Calculated properties

According to r2SCAN, K2AuAs (No. 63) has an optical dielectric constant of 6.62.
According to r2SCAN, half-Heusler ScPtSb has an optical dielectric constant of 15.98, a lowest zone-centre optical mode frequency of 154 1/cm and a frequency of the highest optical mode at the Γ point (LO–TO splitting included) of 236 1/cm.
At the r2SCAN level, K3ScV2O8 (No. 164) shows an optical dielectric constant of 3.36, a min. optical phonon freq. of 50 1/cm, a frequency of the highest optical mode at the Γ point (LO–TO splitting included) of 1010 1/cm and a spectral width with ε′ < 0 between 770 and 1250 cm⁻¹ of 54 1/cm.
According to r2SCAN, KMgAlF6 (No. 74) has an optical dielectric constant of 1.85.
At the r2SCAN level, Sc(SCN)S (No. 11) shows an optical dielectric constant of 4.45.
According to r2SCAN, Ba2InTaO6 (Fm-3m) has an optical dielectric constant of 4.34, a lowest zone-centre optical mode frequency of 68 1/cm, a frequency of the highest optical mode at the Γ point (LO–TO splitting included) of 817 1/cm and a mean polar phonon frequency of 160 1/cm.
At the r2SCAN level, RbAu3Te2 (No. 164) shows an optical dielectric constant of 7.05.
At the r2SCAN level, VO2F (vanadium dioxyfluoride) (No. 9) shows an optical dielectric constant of 5.16.